DFT results

SrYCo4C4 (F222), -1% biaxial strain in the (001) plane
functional: DFT-PBEsol
density of states within about 0.2 eV of the Fermi level: 0.687 states/eV per atom
energy relative to the unstrained cell: 2.126 meV/atom
mean in-plane stress, positive in tension: -2.955 GPa

orthorhombic HfZrNb₂Si₄ (Pmmm)
functional: DFT-PBEsol
density of states within about 0.2 eV of the Fermi level: 0.501 states/eV per atom

Zr2WMoN4 (Cm), -0.5% biaxial strain in the (001) plane
functional: DFT-r2SCAN
density of states within about 0.2 eV of the Fermi level: 0.295 states/eV per atom
energy relative to the unstrained cell: 1.229 meV/atom
mean in-plane stress, positive in tension: -3.295 GPa

trigonal TiSi₃C₃Sn (P3m1)
functional: rev-vdW-DF2
density of states within about 0.2 eV of the Fermi level: 0.375 states/eV per atom
spin polarisation near the Fermi level: 30.09 %
largest spin moment on one atom: 0.205 μB

orthorhombic NbTi₂Al₆ (C222)
functional: PBEsol+SOC
density of states within about 0.2 eV of the Fermi level: 1.067 states/eV per atom

orthorhombic PdPtTe₂ (Pmmm), ε_[001] = +3%, uniaxial
functional: WC
density of states within about 0.2 eV of the Fermi level: 0.246 states/eV per atom
mean Fermi velocity: 4.514 10⁵ m/s

Zr4Al2SbP (Pm), +3% biaxial strain in the (001) plane
functional: DFT-r2SCAN
density of states within about 0.2 eV of the Fermi level: 0.287 states/eV per atom

PdPtNi2 (P2/m), on the lattice of CoPtNi2
functional: DFT-PBEsol
density of states within about 0.2 eV of the Fermi level: 1.449 states/eV per atom
mean Fermi velocity: 2.768 10⁵ m/s
spin polarisation near the Fermi level: -61.40 %
largest spin moment on one atom: 0.757 μB